Computed values

Task: estimate the DFT-PBE result for Mg2Zr5O12 (P1) (no spin).
Answer: density 5.10 g/cm³ and cohesive energy 6.99 eV/atom

Task: estimate the DFT-r2SCAN result for Ca3AgRuO6 (C2, #5).
Answer: density 4.61 g/cm³, energy above competing phases 101 meV/atom and cohesive energy 5.07 eV/atom

Q: What does DFT-r2SCAN give for NiVO3 (C2/m, #12)?
A: The density is 3.88 g/cm³ and the cohesive energy is 5.55 eV/atom.

Q: What does r2SCAN+rVV10 give for AuTaF8 (P-1, #2)?
A: The density is 6.47 g/cm³, the energy above competing phases is 32 meV/atom and the cohesive energy is 4.45 eV/atom.

Q: What does r2SCAN+rVV10 give for NdInTe2 (R-3m, #166)?
A: The density is 6.09 g/cm³ and the states at Fermi level is 0.021 per eV per atom.

Q: What does DFT-PBE give for CsMnSb2 (I4/mmm, #139)?
A: The density is 5.13 g/cm³, the energy above competing phases is 96 meV/atom, the cohesive energy is 2.66 eV/atom and the states at Fermi level is 0.52 per eV per atom.

Q: What does r2SCAN+rVV10 give for Ga8B9N9Se8 (R-3m, #166)?
A: The density is 4.19 g/cm³, the energy above competing phases is 4 meV/atom, the cohesive energy is 5.35 eV/atom and the states at Fermi level is 0.00 per eV per atom.

Q: What does r2SCAN+rVV10 give for Ba2Ca2P2O (I4/mmm, #139)?
A: The density is 4.04 g/cm³ and the cohesive energy is 4.63 eV/atom.

Q: What does DFT-r2SCAN give for Th2PtSi3 (P6/mmm, #191)?
A: The density is 9.82 g/cm³, the energy above competing phases is 33 meV/atom, the cohesive energy is 6.28 eV/atom and the states at Fermi level is 0.48 per eV per atom.

Task: estimate the DFT-r2SCAN result for ordered Cs1.5Li1.5As (P-3m1, #164).
Answer: density 3.32 g/cm³, energy above competing phases 128 meV/atom and cohesive energy 2.08 eV/atom

Task: estimate the DFT-r2SCAN result for LaMgSi2 (I41/amd).
Answer: density 4.21 g/cm³, energy above competing phases -32 meV/atom, cohesive energy 4.37 eV/atom and states at Fermi level 0.22 per eV per atom

Task: estimate the DFT-r2SCAN result for BaThO3 (R-3c, #167).
Answer: density 7.54 g/cm³, energy above competing phases 18 meV/atom and cohesive energy 6.90 eV/atom
In the lab, BaThO3 (phase not stated) shows a density of 7.66 g/cm³ (given as specific gravity).

Task: estimate the DFT-r2SCAN result for AuP (I4/mmm, #139).
Answer: density 7.29 g/cm³, energy above competing phases 53 meV/atom and cohesive energy 3.51 eV/atom

Q: What does r2SCAN+U give for Fe2GeO4 (Fd-3m)?
A: The density is 5.50 g/cm³ and the energy above competing phases is -42 meV/atom.
As measured, Fe2GeO4 (Fd-3m) has a density of 5.55 g/cm³ (spinel).

Task: estimate the DFT-r2SCAN result for ordered Ba0.5Sr0.5F2 (P4/mmm, #123).
Answer: density 4.64 g/cm³, energy above competing phases 16 meV/atom and cohesive energy 5.42 eV/atom

Q: What does DFT-r2SCAN give for VW2ReB4 (Pmm2)?
A: The density is 13.58 g/cm³, the energy above competing phases is 69 meV/atom, the cohesive energy is 7.08 eV/atom and the states at Fermi level is 0.51 per eV per atom.